Simulation summary

an AlGaCo2(110) slab in Fm-3m, cubic (t_film = 4.0 Å) was studied in r²SCAN (remark: doubtful: the cells may be in different spin or electronic states, so their differences needn't come from the stated change), where its work function Φ equals 4.52 eV. SrPtCuAl5 in Imm2 was studied in rev-vdW-DF2 (remark: doubtful: it includes the strain energy of another functional's geometry), where its formation enthalpy equals -0.58 eV per atom. Within r2SCAN+rVV10, an AlMn2Si(100) slab in I4/mmm, tetragonal (t_film = 5.6 Å) is found to have a total magnetic moment per atom of 1.57 μ_B/atom. Mo2W3S6Se4 in Cm, monoclinic was studied in PET-OMat-S+D3(BJ) (machine-learned potential), where its G_VRH equals 35.38 GPa, its modulus of elasticity (Hill average) equals 87.52 GPa and its Poisson's ratio from the Hill-averaged bulk and shear moduli equals 0.237. Within vdW-DF3-opt2, CuCoTi2 in Fm-3m, cubic is found to have a density of states N(E) averaged over approximately EF ± 0.2 eV of 1.159 states/eV per atom and a ⟨vF⟩ of 2.532 10⁵ m/s. Within PBEsol, a neutral Ba vacancy (13-fold site) in Ba7Al4Ge9 in Fmm2 (40-atom cell) is found to have a density of states N(E) averaged over approximately EF ± 0.4 eV of 0.345 states/eV per atom. A bromine-for-nitrogen substitution (BrN) in AlN (aluminum nitride) (1 in every 36 substituted) was studied in PBEsol, where its substitutional energy equals 8.56 eV. Within rVV10, a nanosheet of NbTe2 (niobium ditelluride) in P63/mmc, hexagonal (1-layer slab) is found to have a formation enthalpy of -0.23 eV per atom.